Calculated properties

amorphous ternary oxide containing indium and gallium in a mole ratio of 1 to 2, O atom (bonded to 2 In and 1 Ga; 3.29 Å from the defect) at an O vacancy (charge 0; the missing O was bonded to 2 In and 1 Ga; nearest metals Ga at 1.6 Å, In at 1.7 Å, In at 2.7 Å, In at 2.9 Å and Ga at 3.4 Å) by r2SCAN (remark: such values missed their lab check; a learned potential made the glass) => ¹⁷O C_Q 5.78 MHz, electric field gradient asymmetry parameter 0.62
a-InGaZnO (In:Ga:Zn = 5:1:3), O atom (bonded to 4 In; 2.91 Å from the defect) at interstitial H (charge +1; as a hydroxyl; nearest metals Ga at 2.5 Å, In at 2.6 Å, In at 2.6 Å, In at 2.9 Å and In at 3.1 Å) by r2SCAN (remark: such values missed their lab check; a learned potential made the glass; the sign means little, as η is near 1) => ¹⁷O C_Q 3.87 MHz, electric field gradient asymmetry parameter 0.95
a-InGaZnO (In:Ga:Zn = 1:4:1), O atom (bonded to 1 In, 1 Ga and 1 Zn; 3.69 Å from the defect) at an O vacancy (charge 0; the missing O was bonded to 1 In, 1 Ga and 1 Zn; nearest metals Ga at 1.5 Å, In at 1.8 Å, Zn at 2.5 Å, Ga at 3.3 Å and Ga at 3.5 Å) by r2SCAN (remark: such values missed their lab check; a learned potential made the glass) => ¹⁷O C_Q 5.08 MHz, electric field gradient asymmetry parameter 0.42
amorphous ternary oxide containing indium and gallium in a mole ratio of 2 to 1, O atom (bonded to 1 In and 2 Ga; 3.59 Å from the defect) at an O vacancy (charge +2; the missing O was bonded to 2 In and 1 Ga; nearest metals Ga at 2.0 Å, In at 2.3 Å, In at 2.6 Å, Ga at 2.9 Å and Ga at 3.7 Å) by r2SCAN (remark: such values missed their lab check; a learned potential made the glass; the sign means little, as η is near 1) => ¹⁷O C_Q -3.84 MHz, electric field gradient asymmetry parameter 0.97
amorphous ternary oxide containing indium and zinc in a mole ratio of 5 to 1, O atom (bonded to 4 In at 2.12 to 2.54 Å), quenched sample no. 5, free of defects by HSE06 on r2SCAN geometries (remark: such values missed their lab check; a learned potential made the glass) => ¹⁷O C_Q 3.16 MHz
amorphous ternary oxide containing indium and zinc in a mole ratio of 1 to 1, O atom (bonded to 2 In and 2 Zn at 1.94 to 2.17 Å), quenched sample no. 6, free of defects by HSE06 on r2SCAN geometries (remark: such values missed their lab check; a learned potential made the glass) => ¹⁷O C_Q 3.38 MHz
a-InGaZnO (In:Ga:Zn = 2:3:1), O atom (bonded to 3 Ga; 3.57 Å from the defect) at an O vacancy holding one H (charge +1; as H on metal; the missing O was bonded to 2 In and 2 Ga; nearest metals Ga at 1.9 Å, Ga at 2.4 Å, In at 2.4 Å, In at 2.8 Å and In at 3.4 Å) by LAK on r2SCAN geometries (remark: such values missed their lab check; a learned potential made the glass) => ¹⁷O C_Q 4.24 MHz
amorphous In-Ga-Zn oxide (In:Ga:Zn = 1:1:2), O atom (bonded to 4 Zn; 2.91 Å from the defect) at an O vacancy holding two H (charge +2; as one H on metal and a hydroxyl; the missing O was bonded to 1 In, 1 Ga and 2 Zn; nearest metals Zn at 2.0 Å, Zn at 2.0 Å, In at 2.2 Å, Ga at 2.4 Å and Zn at 3.4 Å) by r2SCAN (remark: such values missed their lab check; a learned potential made the glass) => ¹⁷O C_Q 2.88 MHz, electric field gradient asymmetry parameter 0.60
amorphous In-Zn oxide (In:Zn = 1:5), O atom (bonded to 1 In and 3 Zn; 2.73 Å from the defect) (the higher in coupling of 2 such) at interstitial H (charge -1; as H on metal; nearest metals Zn at 1.6 Å, Zn at 1.9 Å, Zn at 2.1 Å, Zn at 3.0 Å and Zn at 3.1 Å) by r2SCAN (remark: such values missed their lab check; a learned potential made the glass; usually not the lowest form at this charge) => ¹⁷O C_Q 3.21 MHz, electric field gradient asymmetry parameter 0.45
amorphous ternary oxide containing indium and zinc in a mole ratio of 2 to 1, O atom (bonded to 3 In; 2.71 Å from the defect) at interstitial H (charge -1; as H on metal; nearest metals In at 1.9 Å, In at 2.0 Å, Zn at 2.9 Å, In at 3.1 Å and In at 3.1 Å) by LAK on r2SCAN geometries (remark: such values missed their lab check; a learned potential made the glass; usually not the lowest form at this charge) => ¹⁷O C_Q 3.33 MHz
amorphous Ga-Zn oxide (Ga:Zn = 2:1), O atom (bonded to 2 Ga and 1 Zn; 3.19 Å from the defect) at an O vacancy (charge +2; the missing O was bonded to 2 Ga and 1 Zn; nearest metals Ga at 2.0 Å, Ga at 2.3 Å, Zn at 2.5 Å, Ga at 3.1 Å and Ga at 3.4 Å) by r2SCAN (remark: such values missed their lab check; a learned potential made the glass; includes a lasting rearrangement of the glass) => ¹⁷O C_Q 4.49 MHz, electric field gradient asymmetry parameter 0.15
a-InGaZnO (In:Ga:Zn = 3:1:1), O atom (bonded to 3 In and 1 Zn; 2.56 Å from the defect) at interstitial H (charge +1; as a hydroxyl; nearest metals Zn at 2.4 Å, Zn at 2.4 Å, In at 2.7 Å, In at 2.9 Å and Ga at 3.0 Å) by HSE06 on r2SCAN geometries (remark: such values missed their lab check; a learned potential made the glass) => ¹⁷O C_Q -1.80 MHz
a-InGaZnO (In:Ga:Zn = 2:1:2), O atom (bonded to 2 In, 1 Ga and 1 Zn; 3.19 Å from the defect) at an O vacancy holding one H (charge +1; as H on metal; the missing O was bonded to 1 In, 1 Ga and 1 Zn; nearest metals Ga at 1.9 Å, Zn at 2.2 Å, Zn at 2.7 Å, In at 3.0 Å and Ga at 3.7 Å) by HSE06 on r2SCAN geometries (remark: such values missed their lab check; a learned potential made the glass) => ¹⁷O C_Q -2.40 MHz
amorphous Ga-Zn oxide (Ga:Zn = 1:1), O atom (bonded to 2 Ga and 1 Zn; 2.85 Å from the defect) at an O vacancy (charge +2; the missing O was bonded to 2 Ga and 1 Zn; nearest metals Ga at 1.7 Å, Ga at 2.0 Å, Zn at 2.3 Å, Ga at 2.6 Å and Ga at 2.7 Å) by LAK on r2SCAN geometries (remark: such values missed their lab check; a learned potential made the glass) => ¹⁷O C_Q 5.50 MHz
amorphous Ga-Zn oxide (Ga:Zn = 1:5), O atom (bonded to 1 Ga and 2 Zn; 3.17 Å from the defect) at an O vacancy holding two H (charge +2; as one H on metal and a hydroxyl; the missing O was bonded to 1 Ga and 3 Zn; nearest metals Ga at 1.8 Å, Zn at 1.9 Å, Zn at 2.5 Å, Ga at 3.2 Å and Zn at 3.2 Å) by r2SCAN (remark: such values missed their lab check; a learned potential made the glass) => ¹⁷O C_Q 3.82 MHz, electric field gradient asymmetry parameter 0.14
amorphous InGaZnO4 (cooled at 3 K/ps), O atom (bonded to 1 In, 1 Ga and 1 Zn; to 2 In, 1 Ga and 1 Zn without the defect; 2.83 Å from the defect) at an O vacancy (charge 0; the missing O was bonded to 1 In, 1 Ga and 1 Zn; nearest metals Zn at 1.5 Å, In at 1.6 Å, Ga at 2.6 Å, Ga at 3.3 Å and In at 3.7 Å) by HSE06 on r2SCAN geometries (remark: such values missed their lab check; a learned potential made the glass) => ¹⁷O C_Q 4.73 MHz
a-InGaZnO (In:Ga:Zn = 1:2:1), O atom (bonded to 1 In, 2 Ga and 1 Zn; 3.43 Å from the defect) at interstitial H (charge +1; as a hydroxyl; nearest metals Ga at 2.3 Å, In at 2.6 Å, Ga at 2.8 Å, Ga at 2.8 Å and Ga at 2.9 Å) by HSE06 on r2SCAN geometries (remark: such values missed their lab check; a learned potential made the glass) => ¹⁷O C_Q 2.36 MHz
amorphous-phase Ga2O3, O atom (neighbours Ga at 1.85 Å (which has 4 O), Ga at 1.91 Å (3 O), Ga at 1.92 Å (4 O); 2.61 Å from the defect) at interstitial H (charge -1; as H on metal; nearest metals Ga at 1.5 Å, Ga at 2.2 Å, Ga at 2.7 Å, Ga at 2.8 Å and Ga at 2.9 Å) by r2SCAN (remark: such values missed their lab check; a learned potential made the glass; usually not the lowest form at this charge) => ¹⁷O C_Q 5.84 MHz, electric field gradient asymmetry parameter 0.65
amorphous ternary oxide containing gallium and zinc in a mole ratio of 1 to 2, O atom (bonded to 1 Ga and 3 Zn; 3.37 Å from the defect) at an O vacancy holding one H (charge +1; as H on metal; the missing O was bonded to 2 Ga and 1 Zn; nearest metals Zn at 1.9 Å, Ga at 2.0 Å, Ga at 2.4 Å, Zn at 3.2 Å and Ga at 3.3 Å) by r2SCAN (remark: such values missed their lab check; a learned potential made the glass) => ¹⁷O C_Q 1.99 MHz, electric field gradient asymmetry parameter 0.66
amorphous ternary oxide containing indium and zinc in a mole ratio of 1 to 3, O atom (bonded to 1 In and 3 Zn at 1.96 to 2.22 Å), quenched sample no. 5, free of defects by r2SCAN (remark: such values missed their lab check; a learned potential made the glass; the sign means little, as η is near 1) => ¹⁷O C_Q -1.80 MHz, electric field gradient asymmetry parameter 0.97
a-InGaZnO (In:Ga:Zn = 3:2:1), O atom (bonded to 3 In; 3.84 Å from the defect) at interstitial H (charge -1; as H on metal; nearest metals In at 1.8 Å, In at 1.9 Å, In at 2.7 Å, In at 3.0 Å and Zn at 3.2 Å) by HSE06 on r2SCAN geometries (remark: such values missed their lab check; a learned potential made the glass; usually not the lowest form at this charge) => ¹⁷O C_Q 6.12 MHz
a-InGaZnO (In:Ga:Zn = 1:3:6), O atom (bonded to 2 Ga and 1 Zn at 1.84 to 2.09 Å), quenched sample no. 7, free of defects by HSE06 on r2SCAN geometries (remark: such values missed their lab check; a learned potential made the glass) => ¹⁷O C_Q 5.85 MHz
amorphous ternary oxide containing indium and gallium in a mole ratio of 1 to 5, O atom (bonded to 1 In and 2 Ga; 3.66 Å from the defect) at an O vacancy holding two H (charge +2; as one H on metal and a hydroxyl; the missing O was bonded to 1 In and 2 Ga; nearest metals Ga at 1.8 Å, Ga at 1.9 Å, In at 2.3 Å, Ga at 3.1 Å and Ga at 3.3 Å) by LAK on r2SCAN geometries (remark: such values missed their lab check; a learned potential made the glass) => ¹⁷O C_Q 5.22 MHz
amorphous ternary oxide containing gallium and zinc in a mole ratio of 5 to 1, O atom (bonded to 3 Ga; 2.52 Å from the defect) at an O vacancy holding two H (charge 0; as two H on metals; the missing O was bonded to 3 Ga; nearest metals Ga at 1.7 Å, Ga at 1.9 Å, Ga at 2.3 Å, Ga at 3.3 Å and Ga at 3.4 Å) by LAK on r2SCAN geometries (remark: such values missed their lab check; a learned potential made the glass) => ¹⁷O C_Q 4.23 MHz